La2NiAu2 (C2/m); PET-OMat-S (machine-learned potential); formation energy -0.70 eV per atom
Zr<sub>2</sub>Mo<sub>2</sub>SiGe (P2<sub>1</sub>/m, #11); OFR2 (remark: doubtful: it includes the strain energy of another functional's geometry); formation energy -0.67 eV per atom
HfTi<sub>2</sub>C<sub>3</sub> (I4/mmm, #139); GGA-PBEsol; formation energy -0.90 eV per atom
Ca<sub>3</sub>PdIn<sub>3</sub>Sn<sub>2</sub> (P-62m, #189); r²SCAN; formation energy -0.69 eV per atom
CrWB<sub>8</sub> (Pmmm, #47); HSE; formation energy -0.10 eV per atom
Hf3Zn2In (P4/mmm); r²SCAN; formation energy -0.21 eV per atom
Pb<sub>4</sub>SnSe<sub>3</sub>TeS (Pm, #6); PET-OMAD-S (machine-learned potential); formation energy -0.46 eV per atom
Ca<sub>3</sub>YZr<sub>2</sub>N<sub>6</sub> (C2/m, #12); HSE (remark: doubtful: it includes the strain energy of another functional's geometry); formation energy -1.38 eV per atom
Zr4CoNiPt2 (Pm); SCAN (remark: doubtful: it includes the strain energy of another functional's geometry); formation energy -0.91 eV per atom
MgHgZn2Se4 (Cm); GGA-PBEsol; formation energy -0.66 eV per atom
Mg<sub>3</sub>Y<sub>3</sub>Au<sub>2</sub>Ga (P-62m, #189); optB88-vdW (remark: doubtful: it includes the strain energy of another functional's geometry); formation energy -0.66 eV per atom
Y<sub>2</sub>AgSe (Cmcm, #63); MS-PBEl (remark: doubtful: it includes the strain energy of another functional's geometry); formation energy -1.12 eV per atom
Ca<sub>2</sub>NbN<sub>3</sub> (C2/c, #15); HSE (remark: doubtful: it includes the strain energy of another functional's geometry); formation energy -1.27 eV per atom
Pt<sub>7</sub>Cu<sub>5</sub> (Pmm2, #25); r²SCAN+rVV10 (remark: doubtful: it includes the strain energy of another functional's geometry); formation energy -0.13 eV per atom
Ca<sub>3</sub>PClI<sub>2</sub> (P4/mmm, #123); HSE; formation energy -1.74 eV per atom
K<sub>2</sub>MnF<sub>5</sub> (P4/mmm, #123); HSE (remark: not the ground state); formation energy -2.88 eV per atom
BaSrBi<sub>4</sub>O<sub>12</sub> (C2/m, #12); r²SCAN+rVV10 (remark: doubtful: it includes the strain energy of another functional's geometry); formation energy -1.57 eV per atom
V<sub>2</sub>FePt<sub>6</sub> (P-62m, #189); GGA-PBEsol (remark: not the ground state); formation energy -0.38 eV per atom
Sn<sub>2</sub>PbCdTe<sub>4</sub> (Cmmm, #65); GGA-PBEsol; formation energy -0.29 eV per atom
CoPS (Pmn2<sub>1</sub>, #31); GGA-PBEsol; formation energy -0.72 eV per atom
CuIr<sub>2</sub>Al<sub>4</sub> (P4/mmm, #123); r²SCAN; formation energy -0.66 eV per atom
MgZnSe2 (Cm); MS1; formation energy -1.01 eV per atom
Hg<sub>8</sub>S<sub>6</sub>TeSe (Pm, #6); MS1 (remark: doubtful: it includes the strain energy of another functional's geometry); formation energy -0.14 eV per atom
Sc<sub>6</sub>Ga<sub>2</sub>O (Fm-3m, #225); WC; formation energy -1.03 eV per atom